Computed values

ordered Rb₁.₅Li₀.₅S in Ibam
functional: r2SCAN+rVV10
nearest neighbours (Li–S): 2.62 Å
nearest neighbours (Rb–S): 3.21 Å

HfP₄S₁₂ in I4₁/a
functional: r²SCAN
nearest neighbours (P–S): 1.99 Å
nearest neighbours (Hf–S): 2.66 Å

PdRhNb₆ in I4/mmm
functional: r²SCAN
nearest neighbours (Nb–Nb): 2.81 Å
nearest neighbours (Nb–Pd): 2.82 Å
nearest neighbours (Nb–Rh): 2.82 Å

Mo₅VNb₄ in P4/mmm
functional: r²SCAN
nearest neighbours (V–Mo): 2.71 Å
nearest neighbours (Nb–Mo): 2.77 Å

CrFe2As6 in P2/m
functional: r²SCAN
nearest neighbours (Fe–As): 2.36 Å
nearest neighbours (Cr–As): 2.48 Å

LaGeSi in Imma
functional: r²SCAN
nearest neighbours (Ge–Si): 2.41 Å
nearest neighbours (Si–Si): 2.41 Å
nearest neighbours (La–Si): 3.19 Å

TlKCs₂Cl₄ in P2/m
functional: r2SCAN+rVV10
nearest neighbours (K–Cl): 3.16 Å
nearest neighbours (Tl–Cl): 3.21 Å
nearest neighbours (Cs–Cl): 3.40 Å

defect stannite zinc gallium selenide
functional: r²SCAN
nearest neighbours (Ga–Se): 2.43 Å
nearest neighbours (Zn–Se): 2.46 Å

C20H13N3OS in P-1
functional: r2SCAN+rVV10
nearest neighbours (C–H): 1.08 Å
nearest neighbours (C–C): 1.21 Å
nearest neighbours (C–N): 1.33 Å
nearest neighbours (C–O): 1.36 Å
nearest neighbours (N–S): 1.61 Å

FeSc₃Si₃ in C2/m
functional: r²SCAN
nearest neighbours (Fe–Si): 2.29 Å
nearest neighbours (Si–Si): 2.44 Å
nearest neighbours (Sc–Si): 2.74 Å

CuPdCa₄ in C2/c
functional: r²SCAN
nearest neighbours (Ca–Pd): 2.93 Å
nearest neighbours (Ca–Cu): 2.97 Å

W₃InCs₂O₁₂ in R3̄m
functional: r²SCAN
nearest neighbours (W–O): 1.87 Å
nearest neighbours (In–O): 2.14 Å
nearest neighbours (Cs–O): 3.19 Å

MgCu₂Se₂ in Pnnm
functional: r²SCAN
nearest neighbours (Cu–Se): 2.44 Å
nearest neighbours (Cu–Mg): 2.66 Å

ZnPbRb₂O₄ in I4̄
functional: r²SCAN
nearest neighbours (Zn–O): 1.96 Å
nearest neighbours (Pb–O): 2.08 Å
nearest neighbours (Rb–O): 2.84 Å

GaCd₂Ca₃ in P3̄m1
functional: r²SCAN
nearest neighbours (Ca–Cd): 3.23 Å
nearest neighbours (Ca–Ga): 3.23 Å

HfCe₃K₄S₈ in R3̄m
functional: r2SCAN+rVV10
nearest neighbours (Hf–S): 2.62 Å
nearest neighbours (Ce–S): 2.85 Å
nearest neighbours (K–S): 3.12 Å

RuCo₂Y₂ in C2/c
functional: r²SCAN
nearest neighbours (Co–Co): 2.45 Å
nearest neighbours (Co–Ru): 2.45 Å
nearest neighbours (Y–Co): 2.83 Å

Ag₃Cs₂Br₅ in C2/m
functional: r2SCAN+rVV10
nearest neighbours (Ag–Br): 2.68 Å
nearest neighbours (Cs–Br): 3.53 Å

TmSI in Pmmn
functional: r2SCAN+rVV10
nearest neighbours (Tm–S): 2.66 Å
nearest neighbours (Tm–I): 2.98 Å

AgPd₂Ge₄ in R3̄m
functional: r²SCAN
nearest neighbours (Pd–Ge): 2.52 Å
nearest neighbours (Pd–Ag): 2.74 Å

Ca₂Ag₂CsF₇ in I4/mmm
functional: r²SCAN
nearest neighbours (Ca–F): 2.21 Å
nearest neighbours (Ag–F): 2.35 Å
nearest neighbours (Cs–F): 3.24 Å

YLaS₂F₂ in P4mm
functional: r²SCAN
nearest neighbours (Y–F): 2.49 Å
nearest neighbours (La–F): 2.55 Å
nearest neighbours (Y–S): 2.82 Å

La4CuZnRh2O12 in P-1
functional: r2SCAN+U
nearest neighbours (Rh–O): 1.96 Å
nearest neighbours (Cu–O): 1.99 Å
nearest neighbours (Zn–O): 2.03 Å
nearest neighbours (La–O): 2.40 Å

Sn₃Ni₇Y₂ in Cmce
functional: r²SCAN
nearest neighbours (Ni–Ni): 2.35 Å
nearest neighbours (Ni–Sn): 2.52 Å
nearest neighbours (Y–Ni): 2.89 Å